Calculated properties

1. clean Ru(0001) compared with amorphous SiO₂ with an OH density of 4.1 nm⁻², initial uptake of MoCl5 with no inhibitor, P_prec = 10 Pa: transition-state theory on rev-vdW-DF2//r2SCAN+rVV10 (no better than guessing on published processes) (remark: this method missed its lab check on sticking probabilities; first steps on ideal surfaces, not a film's selectivity; one patch of a glass that a learned potential made; the slab has a lower form; this approach missed its lab check on selectivity; uptake on Ru(0001) may be too high; uptake on SiO2 may be too low) log10 of the uptake rate on Ru(0001) over that on SiO2 (250 °C) 2.0, log10 of the uptake rate on Ru(0001) over that on SiO2 (400 °C) 2.5, log10 of the uptake rate on Ru(0001) over that on SiO2 (550 °C) 2.8